Simulation summary

acetylacetone (enol) adsorbed on hydroxylated tetragonal SrTiO3(001), SrO-ended, with 3.3 OH that bridge two Sr and 3.3 lattice OH per nm², coverage 0.83 per nm², intact | r²SCAN+rVV10 (remark: the real surface's reconstruction is left out; the surface is metastable, as it has a lower form; at best metastable, as a reacted form is lower in r2SCAN+rVV10; a bond of the surface opens) | shortest interfacial O-Sr bond, adsorbate O to substrate Sr: 2.44 angstrom | shortest interfacial C-O bond, adsorbate C to substrate O: 1.41 angstrom | largest C-O bond length change upon adsorption: 0.142 angstrom | largest change in C–C bond distance upon adsorption: 0.133 angstrom | largest O-H bond length change upon adsorption: -0.033 angstrom
gas-phase reaction of TaCl5 with CH3C(O)OH to form Ta(CH3C(O)O)Cl4 by proton transfer and HCl elimination | PBE0-D3(BJ)//ωB97X-D3(BJ) (remark: the same calculation in ωB97M-V missed its lab check on transition metals' reaction enthalpies) | ΔH_rxn at 298 K: -30.5 kJ mol⁻¹
the gas-phase protolysis Nb((CH3)3CN)(N(CH3)2)3 + (CH3)2NNH2 → Nb(CH3N(CH3)NH)((CH3)3CN)(N(CH3)2)2 + HN(CH3)2 | transition-state theory with Eckart tunneling on ωB97M-V//ωB97X-D3(BJ) (remark: this method missed its lab check on rates) | log10 rate constant (cm3 molecule-1 s-1, 100 °C, high-P limit): -19.2 | log10 rate constant (cm3 molecule-1 s-1, 200 °C, high-P limit): -18.7 | log10 rate constant (cm3 molecule-1 s-1, 300 °C, high-P limit): -18.3 | log10 rate constant (cm3 molecule-1 s-1, 400 °C, high-P limit): -18.0
added Ag atom in a-Ga2O3, averaged over cells with only the lowest-energy site of each counted | PBEsol on r²SCAN geometries (remark: not checked against measurements; a learned potential made the glass) | (2+/+) CTL above the VBM: 0.28 eV
am-In2O3, O atom (bonded to 3 In; to 4 In without the defect; 3.65 Å from the defect) at an O vacancy holding two H (charge +2; as one H on metal and a hydroxyl; the missing O was bonded to 4 In; nearest metals In at 2.0 Å, In at 2.3 Å, In at 2.4 Å, In at 2.9 Å and In at 4.0 Å) | DFT (r2SCAN) (remark: such values missed their lab check; a learned potential made the glass; the sign means little, as η is near 1) | ¹⁷O C_Q: -4.55 MHz | quadrupolar asymmetry: 0.99
an intermediate of the gas-phase reaction CoCp2 + Si(OH)3(Si(OH)3) → Co(Si(OH)3)Cp + Si(OH)3(cyclo[CHCHCHCHCH]), doublet, whose only reacting bonds are the old Co-C and the new Co-Si; second reactant: a molecular model of an oxygen vacancy, which is an Si-Si bond; surface modeled: silica | ωB97X-D3(BJ) | entropy with respect to the infinitely separated reactants (298 K, 1 bar): -211.4 J/(mol K) | d(Co–Si) of the additional bond between the reactants: 2.21 angstrom | MBO(Co–Si) for the additional bond between reactants 1 and 2: 0.73 | overall charge on the first reactant's atoms by Hirshfeld (stockholder) partitioning: 0.14 e | net spin population on the first reactant fragment: 1.07
gaseous BHMeCl, name: chloro(methyl)borane | binary-encounter-Bethe (BEB) theory on Hartree-Fock orbitals with an ωB97M-V threshold (remark: this method missed its lab check) | peak total electron-impact ionisation cross-section: 8.17 Å²
(2×1) Si0.5Ge0.5(100) with one hydrogen atom chemisorbed on each atom of the surface dimers, etch step (*Si)Ge(OH)3 + H2O(g) + H2O(g) → *SiH + Ge(OH)4(g) + H2O(g) (H2O breaking the last Ge-Si back bond, with a second H2O as the proton's relay; once the site has reacted with 2 H2O), reaction site: Ge, initial bonds to O: 1.78, 1.79 and 1.80 Å, to Si: 2.39 Å, bond broken: 2.39 Å, cell area: 1.22 nm² | HSE06-D3(BJ)//r²SCAN+rVV10 (remark: r2SCAN+rVV10 missed its lab check on barriers; a lower path may exist; one random arrangement of the alloy) | energy barrier from the adsorbed reactants to the transition state: 1.96 eV | transition state energy E_TS referenced to the free reactants: 0.92 eV | overall energy barrier (largest increase from any state to a subsequent one, including desorption): 1.96 eV
short-circuited Ru(0001)/Hf0.5Zr0.5O2(001)/Ru(0001) capacitor with a polar Pca2_1 film, 8-cation-layer ordered-alloy film, hcp Ru coherently strained to it, single domain, atomically abrupt interfaces, cubic fluorite as the polarization reference | PBEsol on r²SCAN+rVV10 geometries (remark: the same calculation in r2SCAN+rVV10 missed its lab check; the electrode is strained by up to 5.9%; includes any change in the interface's bonding) | Δφ_Bn on switching P from pointing toward the electrode to pointing away from it: -0.45 eV
rutile SnO2 (P42/mnm), carbon dopant on an oxygen site, charge +3, spin 1/2, about C1 symmetry, nucleus: Sn with 5 O at 2.00 to 2.04 Å, 2.81 Å from the atom with the most spin | hybrid DFT (HSE06) (remark: this charge is never the stable one; a lower, rearranged state exists; the isotropic part lacks core polarization) | smallest-magnitude ¹¹⁹Sn A-tensor principal component: -294 MHz | ¹¹⁹Sn hyperfine A-tensor eigenvalue with the second-largest absolute value: -296 MHz | principal ¹¹⁹Sn hyperfine coupling constant of largest magnitude: -405 MHz
layered hexagonal (held flat) AlN with Mg on 25% of the cation sites and Zr on 25% of the cation sites, with the dopants filling whole columns along c, Al24Mg12Zr12N48 periodic cell, no epitaxial constraint, relaxed lattice | HSE06 on r²SCAN+rVV10 geometries (remark: not checked against measurements) | E_VBM − E_VBM(wurtzite), aligned at the anions: 0.77 eV | ΔCBM vs. wurtzite, anion alignment: -0.22 eV
Ge(100)-(2×1) with the dangling bond of every dimer atom saturated by one H, adsorbed product of the step Ge-H* + ZrCp(NMe2)3 → Ge-Zr(C5H5)(NMe2)2* + HNMe2, adsorbed at an areal density of 0.78/nm² | r²SCAN on r²SCAN+rVV10 geometries (remark: the product may have lower forms) | vacuum-level shift upon adsorption (vs. the adsorbate-free surface): -0.86 eV
decomposition of SiHCl* into SiCl* and H* over the Mo/Si-terminated (110) facet of MoSi2 in its tetragonal phase | harmonic transition-state theory on r²SCAN+rVV10//rev-vdW-DF2 (remark: the same calculation in rev-vdW-DF2 missed its lab check on barriers; no saddle was found on the path) | log10 k_f(200 °C) in s⁻¹: 12.8 | log10 k_f(300 °C) in s⁻¹: 13.1 | log10 k_f(400 °C) in s⁻¹: 13.1 | log10 k_b (s⁻¹ per site, unit coverages) at 300 °C: 13.1
H_i near the SiO2/Si0.75Ge0.25(110) interface, Si0.75Ge0.25 strained to Si, 9.4 Å deep in Si0.75Ge0.25 (interface 2), coordination 1 Ge + 1 Si in charge state +1, 1 Si in charge state -1 | hybrid DFT (HSE06) (remark: one site in one model) | net spin polarization N↑ − N↓ in charge state 0: 1 μB | nearest-neighbor distance of the H atom, to Si, charge state 0: 1.574 angstrom | Q(H) from IAO analysis, charge state 0: -0.09 e | peak single-atom spin from Hirshfeld population analysis, on Ge, in the 0 charge state: 0.24 μB
interstitial O in amorphous In-Ga-Zn oxide (In:Ga:Zn = 2:1:3), at a site where it rests at charge 0 as a peroxide ion, with O bonded to Zn at 1.98 Å, Zn at 2.06 Å, Zn at 2.07 Å, and O bonded to Zn at 1.92 Å, In at 2.20 Å, Fermi level at the conduction band minimum, against ½O2 | DD-PBE0 (remark: a learned potential made the glass; not checked against measurements, and a related check on crystals missed; one site in one model) | energy of formation for charge state 0: 0.62 eV | energy of formation for charge state -2: -1.65 eV
[TaO(HPO4)(OH)3(H2O)]²⁻(aq), distorted octahedral, singlet, ligand bound by 1 phosphoryl O, protonated at phosphoryl O; ligand, in any protonation state: phosphate | B3LYP-D4/C-PCM with no outer waters | oxygen–hydrogen bond length for the most positive hydrogen: 0.969 angstrom | vibrational zero-point energy: 245.0 kJ mol⁻¹ | coordination number of Ta: 6